Calculated properties

B3LYP-D4/C-PCM gives the Ti-N bond-breaking reaction in wet etching of an oxidized titanium nitride surface (modeled as the cluster Ti(OH)₃-NH₂) by aqueous HCl (reactants plus 3 explicit H2O, preformed etchant complex conc. 1 M, incoming group attaches to the metal first) (remark: this method missed its lab check; a lower path may exist; the metal has fewer neighbors than in many solids, so may react far more easily than its film; the metal may hold too few waters; ωB97M-V's barriers on metals are below measured ones) a ΔG at 25 °C from the lower to the upper of the two points defining the ωB97M-V barrier of 103.5 kJ/mol.
ωB97M-V//ωB97X-D3(BJ) predicts that the gas-phase dissociation GaClBr2⁺ → GaClBr⁺ + Br (remark: not checked against measurements) has a dissociation energy at 0 K of 0.89 eV.
DFT-r2SCAN gives interstitial boron (Bᵢ) diffusion in Ru (P6₃/mmc, no. 194) (highest saddle point on the [001] migration path, B adjacent to 3 Ru) an energy ħω of the lower of the two B modes transverse to the diffusion path (frozen lattice) of 104 meV and a ħω of B (stiffer of two modes perpendicular to the path, fixed host) of 104 meV.
DFT-r2SCAN gives the silicon-tin pair (Si(Hf)–Sn(Hf)) in monoclinic HfO₂ (P2₁/c, no. 14) (charge -2, C1 symmetry, local vibrational mode: the 2nd highest of 3) (remark: its lab check passed, but had no case like this; the structure may be metastable in r2SCAN) a harmonic frequency of 884 1/cm and a wavenumber ν̃ in the harmonic approximation (Si-30 replacing Si-28 on the defect's Si site) of 877 1/cm.
transition-state theory on rev-vdW-DF2//r2SCAN+rVV10 predicts that tetrakis(dimethylamido)molybdenum adsorbed on a full inhibitor layer of bis(dimethylamino)dimethylsilane (bound by SiMe2(NMe2)2 → SiC4H12N* + C2H6N*; 1.3 per nm²), less one molecule per cell, on bare W(110) (1.48 nm² cell) (remark: not checked against measurements; the inhibitors move aside, over an unknown barrier; with estimated vibrations) has an Arrhenius activation energy for molecular desorption (250 °C) of 2.69 eV, a 150 °C rate constant for desorption as the intact molecule, as log10(k/s⁻¹) of -9.0, a 250 °C rate constant for desorption as the intact molecule, as log10(k/s⁻¹) of -2.8 and a 350 °C rate constant for desorption as the intact molecule, as log10(k/s⁻¹) of 1.3.
rev-vdW-DF2 predicts that single Cs atom on freestanding 1H-NbS₂ monolayer with one S vacancy in the top S layer (remark: the same calculation in r2SCAN+rVV10 missed its lab check) has a saddle-point energy for passing through, measured from the free-atom limit of 4.17 eV, a transition-state energy for passing through the sheet, relative to bulk Cs of 4.88 eV and an energy relative to an adatom on the pristine sheet at the transition state for passing through of 7.94 eV.
PBEsol on r2SCAN geometries gives 1/2[11̄1](110) slip in WSi₂ (I4/mmm, no. 139) (cut at d = 2.34 Å, normal strain ε⊥ = +3% (tension positive), with the work term of the constant normal stress included) (remark: not checked against measurements) a γus (normal and lateral relaxation) of 1770 mJ/m².
DFT-PBEsol gives t-ZrO₂:Al (P42/nmc) with 6.25% Al on the cation sublattice and 1.56% charge-compensating V_O on the O sublattice (epitaxially strained to the (111) plane of the polar phase at -1% biaxial strain, in its own lowest-energy orientation, single Zr₃₀Al₂O₆₃ SQS) (remark: the same calculation in r2SCAN+rVV10 missed its lab check; the polar phase is strongly distorted) an energy difference from the polar Pca2_1 film, E − E_film(Pca2_1) of -8.6 meV per formula unit.
PBE0-D3(BJ)//ωB97X-D3(BJ) predicts that the gas-phase ion-pair formation e⁻ + AlMeI → AlMe⁺ + I⁻ + e⁻ (remark: not checked against measurements) has a thermochemical threshold at 0 K of 7.03 eV.
r2SCAN+rVV10 predicts that La–Gd co-doped polar o-phase ZrO₂ (Pca2_1) with La on 3.12% and Gd on 3.12% of cation sites, compensated by vacancies on 1.56% of O sites (relaxed lattice parameters and positions (zero stress), one Zr₃₀LaGdO₆₃ SQS, no configurational averaging) has a CN_eff(O) of 3.3 and a mean bond length of oxygen atoms of 2.149 Å.
r2SCAN+rVV10//rev-vdW-DF2 gives H₂O* + F* → HF* + OH* on Al-terminated θ-CuAl₂(001) (remark: not checked against measurements) a reaction energy at infinite separation of the adsorbed species of 0.49 eV.
LC-ωPBE-D3(BJ)/SMD//B3LYP-D4 predicts that the aqueous cleavage of the Si-Cl bond of Si(SiH3)3-Cl (a cluster model of silicon after a halogen's etch) by water (helped by NH4⁺) (3 additional explicit water molecules, 1 M etchant, direct pathway without adduct formation) (remark: this method missed its lab check) has a maximum Gibbs energy rise from the reactants or any minimum to a later transition state at 25 °C of 46.3 kJ/mol and a log₁₀(k_TST/s⁻¹) per bond (25 °C, [etchant] = 1 M) of 4.7.
DFT-r2SCAN predicts that amorphous indium aluminum oxide with In:Al = 2:1 (remark: a learned potential made the glass; not checked against measurements) has a fraction of Al atoms with coordination number 4 of 62 %, a fraction of Al atoms with coordination number 5 of 37 % and a fraction of Al atoms with coordination number 6 of 2 %.
ωB97M-V//r2SCAN+rVV10 gives the reaction MoO2Br2 → MoO2Br* + Br* on amorphous WO3 with 4.1 OH per nm² (a model of tungsten's native oxide) (1.46 nm² cell) (remark: r2SCAN+rVV10 missed its lab check on barriers; a lower path may exist; a structure isn't fully relaxed; one patch of a glass that a learned potential made; the saddle may be that of another motion) an activation barrier from the adsorbed state of 0.44 eV and a ΔETS (vs. separated reactants) of -0.33 eV.
DFT-r2SCAN gives an excess hydrogen atom in a-Ti₃₅Si₂₂N₄₃ (in one cell, at the highest saddle of the easiest endless path, with nearby atoms Si 1.89, Ti 2.20, Ti 2.37, Ti 2.49, Ti 2.78 Å away) (remark: a learned potential made the glass) a H Bader charge of -0.48 e, an estimated hydrogen partial volume v_H of 1.6 Å^3, a change in the cell's magnetic moment on adding H of 0.49 μB and a greatest distance moved by a host atom (one of the silicon atoms) of 0.49 Å.
r2SCAN+rVV10//rev-vdW-DF2 predicts that the reaction Rh(Me-amd)(CO)2* → Rh(CH3NC(CH3)NCH2)(CO)2* + H* on Rh(111) (Me-amd: N,N'-dimethylacetamidinate) (remark: this method puts whole depositions too far uphill; a bond is so stretched that an adsorbate may be little more than its pieces; a ligand is bound by another atom than usual; the slab's lower magnetic state isn't used) has a reaction energy at infinite separation of the adsorbed species of -0.37 eV.
HISS gives beryllium at an interstitial site (Beᵢ) in diamond cubic Si (Fd3̄m, no. 227) (total magnetic moment 1 μB for q = +1 and 0 μB for q = 0, metastable configuration at q = 0) (remark: such barriers missed their lab check, and real ones can be far lower) an electron capture barrier from Marcus theory (initial charge state +1) of 0.14 eV.
r2SCAN+rVV10 predicts that the band of the C-H stretch of CH bonded to three C (one mode per cell) at the reacting site before the step C-H* + HfCl4 → C-HfCl3* + HCl on H-terminated diamond(111) (one H per surface C atom) (0.9 nm² surface cell) has a mean length of the bonds involved in the stretch of 1.106 Å and a Cartesian interatomic force constant along the bond of 26.5 eV/Å².
transition-state theory on HSE06-D3(BJ)//r2SCAN+rVV10 gives the reaction O-[C5H13O2Si]* + Hf(NMe2)4 → O-Hf(NMe2)3* + [C5H13O2Si]NMe2* (Hf(NMe2)4 = tetrakis(dimethylamido)hafnium) at a full inhibitor layer of trimethoxy(propyl)silane (bound by Si(nPr)(OMe)3 + H* → SiC5H13O2* + CH4O; 2.3 per nm²), less one molecule per cell, on hydroxylated monoclinic ZrO2(-111), with 4.5 bridging OH per nm² (1.33 nm² cell, gas at 10 Pa) (remark: not checked against measurements; from a constrained structure, not a true saddle; the true top may be higher; with estimated vibrations) a common logarithm of the forward reaction rate coefficient (per second, from the adsorbed state) at 250 °C of -14.4.
ωB97M-V//ωB97X-D3(BJ) gives gaseous AuF (name: gold monofluoride) (remark: not checked against measurements; includes a large, rough spin-orbit shift) a vertical IP of 10.84 eV and an ionization energy (adiabatic) of 10.77 eV.
r2SCAN-D4/SMD//B3LYP-D4 with no outer waters gives the aqueous conversion of [Ga(OH)2(H2O)4]⁺ (octahedral, singlet) to [Ga(OH)2(H2O)3]⁺ (trigonal bipyramidal, singlet) (balanced by liquid water) (remark: not checked against measurements) a standard Gibbs energy change (ΔG°, 25 °C) of 3.0 kJ/mol.
CCSD(T)//ωB97X-D3(BJ) gives the gas-phase ion-pair formation e⁻ + TaMeCl → TaCl⁺ + CH3⁻ + e⁻ (remark: not checked against measurements; a ground state's spin is unsure) a thermochemical threshold at 0 K of 10.37 eV.
DFT-r2SCAN predicts that an O vacancy near the amorphous Al₂O₃/β-Ga₂O₃(2̄01) interface (0.8 Å into the β-Ga2O3 from interface 2, at a site bonded to 3 Ga) (remark: one site in one model; includes a wider rearrangement of the stack; the same calculation in HSE06 missed its lab check) has a defect transition energy (+2/0) measured upward from the top of the β-Ga₂O₃ valence band of 2.16 eV.
ωB97M-V//ωB97X-D3(BJ) gives dissociative electron attachment to gas-phase MoHCl₂ yielding MoHCl⁻ + Cl (remark: not checked against measurements) a thermochemical threshold at 0 K of 2.19 eV.
HSE06 (relaxed in HSE06) predicts that the O₂ interstitial in melt-quenched amorphous InGaZnO₄ (quench rate: 3 K/ps) (site by a void, relaxed structure for q = 0: triplet O₂, zero metal coordination on each O) (remark: a learned potential made the glass; not checked against measurements, and a related check on crystals missed; one site in one model) has an effective U of the defect of -0.31 eV.
DFT-r2SCAN predicts that wurtzite GaN with Ca on 8.33% of the cation sites and Sn on 8.33% of the cation sites (stress-free, one quasi-random Ga40Ca4Sn4N48 cell) (remark: not checked against measurements) has an ε11^S (static, ⊥ c) of 10.37 and a clamped static relative permittivity along the c axis of 11.94.
DFT-r2SCAN gives cobalt on the magnesium site (Co(Mg)) in periclase (MgO) (charge state +1) an on-site IFC of Co (isotropic) of 25.2 eV/Å².
DD-RSH-CAM predicts that zinc on the silicon site (Zn(Si)) in 4H-SiC (substitutional site 2b, coordination number 4 with C ligands, mean bond length at the site 1.89 Å) (remark: a charge may not be stable) has a (1+/0) thermodynamic transition level above the valence band edge of 0.44 eV, a (1+/0) thermodynamic transition level below the conduction band edge of 2.90 eV, a (0/1-) thermodynamic transition level above the valence band edge of 0.92 eV, a (0/1-) thermodynamic transition level below the conduction band edge of 2.42 eV, a (1-/2-) thermodynamic transition level above the valence band edge of 1.40 eV and a (1-/2-) thermodynamic transition level below the conduction band edge of 1.93 eV.
r2SCAN+rVV10 predicts that antipolar orthorhombic (Pbca) Hf0.5Zr0.5O2 with N on 3.12% of the anion sites and compensating vacancies on 1.56% of the O sites (stress-free, one quasi-random Hf16Zr16O61N2 cell) has a mean net Bader charge of Hf of 2.71 e, a mean net Bader charge of Zr of 2.68 e, a mean net Bader charge of O of -1.36 e and a mean net Bader charge of N of -1.71 e.
DFT-r2SCAN predicts that the 12 O atoms (those within 4 Å of the defect) at an O vacancy (charge +2; the missing O was bonded to 1 In, 2 Ga and 1 Zn; nearest metals Zn at 2.3 Å, In at 2.6 Å, Ga at 2.8 Å, Ga at 2.9 Å and Ga at 3.1 Å) in amorphous In-Ga-Zn oxide (In:Ga:Zn = 1:3:6) (remark: not checked against measurements; a learned potential made the glass; without the cell's charged background, about 0.2 eV higher per unit of positive charge) has an average defect-induced change in the initial-state O 1s binding energy of the same atoms of 0.00 eV.
spin-polarized r2SCAN+rVV10 on geometries relaxed without spin gives a thin-film AlN(0001) capacitor (wurtzite phase, IrO₂-terminated SrIrO₃(001) electrodes, short-circuited) (8 cation planes thick, cubic perovskite SrIrO3 strained to fit the film, single domain) (remark: the same calculation in r2SCAN+rVV10 missed its lab check; an electrode reconstructed; an interface reacted; includes any change in the interface's bonding) an n-type Schottky barrier for P away from the electrode relative to P toward it of 0.42 eV.
DFT-HSE06 predicts that germanium on the calcium site (Ge(Ca)) in CaF₂ (Fm3̄m, no. 225) (remark: the host's gap may be too narrow) has a (2+/0) thermodynamic transition level above the valence band edge of 4.17 eV, a (2+/0) thermodynamic transition level below the conduction band edge of 5.27 eV, a (3-/4-) thermodynamic transition level above the valence band edge of 9.12 eV and a (3-/4-) thermodynamic transition level below the conduction band edge of 0.33 eV.